First-principles data

| Compound | Symmetry | Case | Theory | Result |
|---|---|---|---|---|
| SrHg5Bi4 | P-3m1 | - | r²SCAN | density 10.07 g/cm³; mean distance to the nearest neighbour 3.067 Å; lattice constant a 4.802 Å; lattice constant c 15.91 Å; mean distance from the Hg site to its first shell of neighbours 3.158 Å |
| TiTaNi5Pt | Pmm2 | - | r²SCAN | density 12.00 g/cm³; mean distance to the nearest neighbour 2.555 Å; lattice constant a 3.673 Å; lattice constant b 3.694 Å; lattice constant c 7.318 Å; mean distance from the Ni site to its 12 nearest neighbours 2.593 Å |
| C2 Ge1 P1 Ti4 | No. 187 | uniaxially strained by +1% along [112̄0] | GGA-PBEsol | volume 12.7 Å³/atom |
| Co5 Fe2 | No. 166 | - | r²SCAN | density of states within about 0.2 eV of the Fermi level 0.742 states/eV per atom; spin polarisation near the Fermi level -65.53 %; largest spin moment on one atom 2.851 μB |